Computed values

## a free-standing (010) film of 6 cation layers cut from polar orthorhombic (Pca21) ZrO2, polar axis c, 2×1 cell, bare, doped with 1 La for Zr and 1 interstitial H per 54 Å² cell, dopants in the second cation layer
one-shot HSE06 on r²SCAN+rVV10 orbitals and geometries results
remark: the same calculation in r2SCAN+rVV10 missed its lab check; the doped film is only metastable with the dopants in the middle
segregation energy E_seg relative to the centre of the film (negative if favourable): -0.688 eV per La

## a free-standing (111) film of 6 cation layers cut from monoclinic (P21/c) Hf0.5Zr0.5O2, Hf and Zr in alternate planes, bare, doped with 1 La for Hf and 1 interstitial H per 49 Å² cell, dopants in the outermost cation layer
r²SCAN on r²SCAN+rVV10 geometries results
remark: the same calculation in r2SCAN+rVV10 missed its lab check
segregation energy E_seg relative to the centre of the film (negative if favourable): -2.789 eV per La